First-principles data

compound; case; theory; remark; result
Si27C18O45H54 supercell representing low-k OSG (SiCOH) with 2 terminal methyls per 3 Si; reaction Si-CH3 + CH3OH → Si-OCH3 + CH4 of one molecule with one Si-CH3 bond, one representative site, d(Si–C) = 1.85 Å, attacked Si bound to 3 O + 1 C, leaving C to 3 H + 1 Si, ∠Si–C–X = 111°, 111°, 111°; r²SCAN+rVV10; "this method missed its lab check on reaction energies; the glass is a bond-switching model"; "Gibbs free energy of reaction at 25 °C with the byproduct released to the gas phase and each gas at 1 bar -1.19 eV; Gibbs free energy of reaction at 400 °C with the byproduct released to the gas phase and each gas at 1 bar -1.10 eV; Gibbs free energy of reaction at 900 °C with the byproduct released to the gas phase and each gas at 1 bar -0.96 eV"
non-crystalline Hf2Si2O5N2; reaction Hf-O + H2O → Hf-OH + H-O of one molecule with one Hf-O bond, at one 1.89 Å bond picked as typical, with the attacked Hf bonded to 3 O and 2 N, and the leaving O to 1 Si and 1 Hf at an angle of 157° to the bond; r²SCAN+rVV10; "this method missed its lab check on reaction energies; a learned potential made the glass; the search is unsure in glasses with a metal; the attacked bond doesn't fully break"; "reaction Gibbs energy at 25 °C and 1 bar partial pressure of each gas 0.87 eV; reaction Gibbs energy at 400 °C and 1 bar partial pressure of each gas 1.49 eV; reaction Gibbs energy at 900 °C and 1 bar partial pressure of each gas 2.28 eV"
F-doped silicon oxide (SiOF) with 7 at.% F (amorphous Si36F8O68 model); reaction Si-O + H2O → Si-OH + H-O of one molecule with one Si-O bond, for a single 1.62 Å bond selected for its low transition-state energy, attacked Si coordinated by 1 F and 3 O, leaving O by 2 Si, Si–O–Si angle 135°; r²SCAN+rVV10; "this method missed its lab check on reaction energies; the glass is a bond-switching model"; "reaction Gibbs energy at 25 °C and 1 bar partial pressure of each gas 0.13 eV; reaction Gibbs energy at 400 °C and 1 bar partial pressure of each gas 0.72 eV; reaction Gibbs energy at 900 °C and 1 bar partial pressure of each gas 1.44 eV"
Si28B24N54C8H10 model of amorphous SiBCN with 8 at.% hydrogen; reaction B-C + HF → B-F + H-C of one molecule with one B-C bond, at one 1.64 Å bond picked for a low product, with the attacked B bonded to 1 N and 2 C, and the leaving C to 2 B and 2 Si at angles of 91°, 117° and 121° to the bond; r²SCAN+rVV10; "this method missed its lab check on reaction energies; the glass is a bond-switching model; this glass's gap and easiest reactions may be those of defects; the molecule splits at another bond first"; "reaction Gibbs energy at 25 °C and 1 bar partial pressure of each gas -1.85 eV; reaction Gibbs energy at 400 °C and 1 bar partial pressure of each gas -1.27 eV; reaction Gibbs energy at 900 °C and 1 bar partial pressure of each gas -0.51 eV"
amorphous silicon oxycarbide with 9% C and no H (modelled as Si42C10O64); reaction Si-O + NH3 → Si-NH2 + H-O of one molecule with one Si-O bond, at one 1.61 Å bond picked as typical, with the attacked Si bonded to 4 O, and the leaving O to 2 Si at an angle of 129° to the bond; r²SCAN+rVV10; "this method missed its lab check on reaction energies; the glass is a bond-switching model; the attacked bond doesn't fully break"; "reaction Gibbs energy at 25 °C and 1 bar partial pressure of each gas 1.37 eV; reaction Gibbs energy at 400 °C and 1 bar partial pressure of each gas 1.99 eV; reaction Gibbs energy at 900 °C and 1 bar partial pressure of each gas 2.77 eV"
non-crystalline ZrSiO4; reaction Si-O + H2O → Si-OH + H-O of one molecule with one Si-O bond, attack at Si with 4 O nearest neighbors, breaking a typical 1.67 Å bond to O, which has 1 Si and 2 Zr neighbors and bond angles of 126° and 129° with that bond; r²SCAN+rVV10; "this method missed its lab check on reaction energies; a learned potential made the glass; other bonds change too; the search is unsure in glasses with a metal; the attacked bond doesn't fully break"; "reaction Gibbs energy at 25 °C and 1 bar partial pressure of each gas 0.62 eV; reaction Gibbs energy at 400 °C and 1 bar partial pressure of each gas 1.25 eV; reaction Gibbs energy at 900 °C and 1 bar partial pressure of each gas 2.06 eV"
amorphous GeSe2; reaction Se-Se + HF → Se-F + H-Se of one molecule with one Se-Se bond, at one 2.36 Å bond picked as typical, with the attacked Se bonded to 1 Se and 1 Ge, and the leaving Se to 1 Ge and 1 Se at an angle of 98° to the bond; r²SCAN+rVV10; "this method missed its lab check on reaction energies; a learned potential made the glass; the attacked bond doesn't fully break"; "reaction Gibbs energy at 25 °C and 1 bar partial pressure of each gas 1.48 eV; reaction Gibbs energy at 400 °C and 1 bar partial pressure of each gas 2.02 eV; reaction Gibbs energy at 900 °C and 1 bar partial pressure of each gas 2.71 eV"
non-crystalline HfSiO4; reaction Hf-O + HCl → Hf-Cl + H-O of one molecule with one Hf-O bond, single site chosen for a low-energy product: bond length 1.95 Å, Hf under attack with 6 O neighbors, departing O with 2 Hf neighbors and a bond angle of 107°; r²SCAN+rVV10; "this method missed its lab check on reaction energies; a learned potential made the glass; other bonds change too; the search is unsure in glasses with a metal; the molecule splits at another bond first; the attacked bond doesn't fully break"; "reaction Gibbs energy at 25 °C and 1 bar partial pressure of each gas -0.90 eV; reaction Gibbs energy at 400 °C and 1 bar partial pressure of each gas -0.35 eV; reaction Gibbs energy at 900 °C and 1 bar partial pressure of each gas 0.35 eV"
non-crystalline AlN; reaction Al-N + H2 → Al-H + H-N of one molecule with one Al-N bond, one reaction site selected for a low transition state, bond length 2.09 Å, 4 N on the attacked Al, 4 Al on the leaving N, angles to that bond at N of 107°, 107° and 130°; r²SCAN+rVV10; "this method missed its lab check on reaction energies; a learned potential made the glass; other bonds change too; the search is unsure in glasses with a metal; the molecule falls apart with no barrier"; "reaction Gibbs energy at 25 °C and 1 bar partial pressure of each gas 0.57 eV; reaction Gibbs energy at 400 °C and 1 bar partial pressure of each gas 1.09 eV; reaction Gibbs energy at 900 °C and 1 bar partial pressure of each gas 1.79 eV"
amorphous Si28B6P4O75 (BPSG, 3 B : 2 P : 14 Si); reaction P=O + H2O → P(OH)-OH of one molecule with one P=O bond, at one 1.46 Å bond picked for a low product, with the attacked P bonded to 4 O, and the double bond's O to 1 P; r²SCAN+rVV10; "this method missed its lab check on reaction energies; the glass is a bond-switching model; other bonds change too"; "reaction Gibbs energy at 25 °C and 1 bar partial pressure of each gas -0.23 eV; reaction Gibbs energy at 400 °C and 1 bar partial pressure of each gas 0.45 eV; reaction Gibbs energy at 900 °C and 1 bar partial pressure of each gas 1.34 eV"
non-crystalline SrTiO3; reaction Ti-O + H2O → Ti-OH + H-O of one molecule with one Ti-O bond, one scissile bond (1.76 Å, chosen for a low TS), attacked Ti center bound to 5 O, leaving-group O to 1 Ti and 2 Sr at 96° and 141° to the scissile bond; r²SCAN+rVV10; "this method missed its lab check on reaction energies; a learned potential made the glass; other bonds change too; the search is unsure in glasses with a metal; the attacked bond doesn't fully break"; "reaction Gibbs energy at 25 °C and 1 bar partial pressure of each gas -0.49 eV; reaction Gibbs energy at 400 °C and 1 bar partial pressure of each gas 0.15 eV; reaction Gibbs energy at 900 °C and 1 bar partial pressure of each gas 0.96 eV"
amorphous Si46N32C26H28 (SiCN:H, [H] = 21 at.%); reaction Si-C + H2O → Si-OH + H-C of one molecule with one Si-C bond, at one 1.92 Å bond picked as typical, with the attacked Si bonded to 1 H, 1 N and 2 C, and the leaving C to 4 Si at angles of 97°, 111° and 119° to the bond; r²SCAN+rVV10; "this method missed its lab check on reaction energies; the glass is a bond-switching model; this glass's gap and easiest reactions may be those of defects"; "reaction Gibbs energy at 25 °C and 1 bar partial pressure of each gas -0.12 eV; reaction Gibbs energy at 400 °C and 1 bar partial pressure of each gas 0.53 eV; reaction Gibbs energy at 900 °C and 1 bar partial pressure of each gas 1.36 eV"
non-crystalline SiO2; reaction Si-O + H2S → Si-SH + H-O of one molecule with one Si-O bond, single site chosen for a low-energy product: bond length 1.64 Å, Si under attack with 4 O neighbors, departing O with 2 Si neighbors and a bond angle of 128°; r²SCAN+rVV10; "this method missed its lab check on reaction energies; a learned potential made the glass"; "reaction Gibbs energy at 25 °C and 1 bar partial pressure of each gas 0.58 eV; reaction Gibbs energy at 400 °C and 1 bar partial pressure of each gas 1.18 eV; reaction Gibbs energy at 900 °C and 1 bar partial pressure of each gas 1.94 eV"
non-crystalline Si3N4; reaction Si-N + H2 → Si-H + H-N of one molecule with one Si-N bond, representative scissile bond of 1.74 Å, attacked Si center 4-fold coordinated by N, departing N 3-fold by Si, angled 109° and 130° from that bond; r²SCAN+rVV10; "this method missed its lab check on reaction energies; a learned potential made the glass; the attacked bond doesn't fully break"; "reaction Gibbs energy at 25 °C and 1 bar partial pressure of each gas 2.12 eV; reaction Gibbs energy at 400 °C and 1 bar partial pressure of each gas 2.64 eV; reaction Gibbs energy at 900 °C and 1 bar partial pressure of each gas 3.34 eV"
Si44O66 model of amorphous SiOₓ with x = 1.5; reaction Si-Si + NH3 → Si-NH2 + H-Si of one molecule with one Si-Si bond, at one 2.36 Å bond picked for a low product, with the attacked Si bonded to 2 O and 2 Si, and the leaving Si to 2 O and 2 Si at angles of 97°, 115° and 117° to the bond; r²SCAN+rVV10; "this method missed its lab check on reaction energies; the glass is a bond-switching model"; "reaction Gibbs energy at 25 °C and 1 bar partial pressure of each gas -1.19 eV; reaction Gibbs energy at 400 °C and 1 bar partial pressure of each gas -0.60 eV; reaction Gibbs energy at 900 °C and 1 bar partial pressure of each gas 0.13 eV"
non-crystalline Si2N2O; reaction Si-O + NH3 → Si-NH2 + H-O of one molecule with one Si-O bond, scissile bond of 1.63 Å chosen to give a low-energy transition structure, attacked Si center bearing 3 O and 1 N, departing O 2-fold coordinated by Si with a bond angle of 120°; r²SCAN+rVV10; "this method missed its lab check on reaction energies; a learned potential made the glass; the attacked bond doesn't fully break"; "reaction Gibbs energy at 25 °C and 1 bar partial pressure of each gas 0.22 eV; reaction Gibbs energy at 400 °C and 1 bar partial pressure of each gas 0.86 eV; reaction Gibbs energy at 900 °C and 1 bar partial pressure of each gas 1.65 eV"